Calculated properties

ZnIr3 (Pmmm, No. 47) | rev-vdW-DF2 | N(E) within ~0.2 eV of EF 0.879 states/eV per atom | mean carrier speed at the Fermi energy 3.626 10⁵ m/s
CaGeN (P4/nmm, No. 129) | r2SCAN meta-GGA | N(E) within ~0.2 eV of EF 0.167 states/eV per atom
CsCl-type RhIn (Pm-3m), -2% biaxial strain in the (001) plane | HSE03 | N(E) within ~0.2 eV of EF 0.281 states/eV per atom | mean carrier speed at the Fermi energy 7.753 10⁵ m/s | half-trace of the in-plane stress tensor (compression negative) 0.397 GPa
Co2RuNb (P4/mmm, No. 123), on the lattice of VRuCo2 | BEEF-vdW | N(E) within ~0.2 eV of EF 0.944 states/eV per atom | mean carrier speed at the Fermi energy 3.564 10⁵ m/s | maximum local spin moment 0.000 Bohr magnetons
SrRhGa (P4/nmm) | HSE06 hybrid DFT | N(E) within ~0.2 eV of EF 0.159 states/eV per atom
Cu5Pd3 (Cmmm, No. 65), +0.8% uniaxial strain along [001] | GGA-PBEsol (remark: doubtful) | N(E) within ~0.2 eV of EF 0.463 states/eV per atom
PdPtNiHf (Pmmm, No. 47), on the lattice of HfRhPtPd | DFT-LDA | N(E) within ~0.2 eV of EF 0.252 states/eV per atom | mean carrier speed at the Fermi energy 2.743 10⁵ m/s | maximum local spin moment 0.000 Bohr magnetons
Sc2TeS (R3m) | HSE06 hybrid DFT | N(E) within ~0.2 eV of EF 0.163 states/eV per atom | mean carrier speed at the Fermi energy 3.387 10⁵ m/s
InRu3Ti4 (P4/mmm, No. 123) | GGA-PBEsol | N(E) within ~0.2 eV of EF 0.491 states/eV per atom | VRH shear modulus G 83.13 GPa | E_VRH 218.3 GPa | stiffness matrix element C11 307.1 GPa | stiffness matrix element C12 143.7 GPa | stiffness matrix element C13 145.1 GPa
3R-TaSe2, at 2 GPa | r2SCAN+D3(BJ) | N(E) within ~0.2 eV of EF 0.751 states/eV per atom | mean carrier speed at the Fermi energy 2.836 10⁵ m/s
Lu2AgSn (Fm-3m), on the lattice of Y2AgSn | GGA-PBEsol | N(E) within ~0.2 eV of EF 0.983 states/eV per atom | mean carrier speed at the Fermi energy 3.372 10⁵ m/s | direction-averaged ωp 3.968 eV | bulk resistivity × MFP, directional mean 13.14 10⁻¹⁶ Ω m²
Ru2Mn2YLaP4 (C222, No. 21) | vdW-DF3-opt2 | N(E) within ~0.2 eV of EF 0.560 states/eV per atom
IrPdLaGe2 (I-4m2, No. 119) | LAK | N(E) within ~0.2 eV of EF 0.736 states/eV per atom
AlZnNi (P42/mmc, No. 131) | GGA-PBEsol | N(E) within ~0.2 eV of EF 0.371 states/eV per atom | VRH shear modulus G 62.42 GPa | E_VRH 159.7 GPa | stiffness matrix element C11 235.6 GPa | stiffness matrix element C12 30.16 GPa | stiffness matrix element C13 72.62 GPa
OsSc2Zn3 (P4/mmm, No. 123), on the lattice of Mg3Sc2Os | HSE06 hybrid DFT | N(E) within ~0.2 eV of EF 0.354 states/eV per atom
Rh5Mg (R32, No. 155), +2.4% biaxial strain in the (0001) plane | mBEEF | N(E) within ~0.2 eV of EF 1.357 states/eV per atom | total energy per atom referenced to zero strain 17.41 meV/atom | half-trace of the in-plane stress tensor (compression negative) 8.328 GPa
ScGe2SbSe5 (P3m1, No. 156) | rev-vdW-DF2 | N(E) within ~0.2 eV of EF 0.227 states/eV per atom
GaTa6Si (Pm-3, No. 200) | GGA-PBEsol | N(E) within ~0.2 eV of EF 1.218 states/eV per atom
Al2Co3Ge2 (Immm, No. 71), +1% biaxial strain in the (100) plane, other dimensions held | HSE06 hybrid DFT | N(E) within ~0.2 eV of EF 0.260 states/eV per atom | total energy per atom referenced to zero strain 2.819 meV/atom | half-trace of the in-plane stress tensor (compression negative) 3.700 GPa
Pd2LaB2C (I4/mmm, No. 139) | HISS | N(E) within ~0.2 eV of EF 0.270 states/eV per atom
Ga2AuTi (P4/mmm, No. 123), on the lattice of TiAuAl2 | r2SCAN meta-GGA | N(E) within ~0.2 eV of EF 0.448 states/eV per atom | mean carrier speed at the Fermi energy 5.288 10⁵ m/s
GeSnS3Te (P3m1, No. 156), -1.5% biaxial strain in the (0001) plane, other dimensions held | rVV10 | N(E) within ~0.2 eV of EF 0.530 states/eV per atom | total energy per atom referenced to zero strain 3.731 meV/atom | half-trace of the in-plane stress tensor (compression negative) -1.671 GPa
C11b PdTi2, -0.75% biaxial strain in the (110) plane | r2SCAN meta-GGA | N(E) within ~0.2 eV of EF 0.569 states/eV per atom | mean carrier speed at the Fermi energy 4.524 10⁵ m/s | total energy per atom referenced to zero strain 1.235 meV/atom | half-trace of the in-plane stress tensor (compression negative) -1.787 GPa
Ru2Zn3Y (Cmmm, No. 65) | r2SCAN+rVV10 | N(E) within ~0.2 eV of EF 0.638 states/eV per atom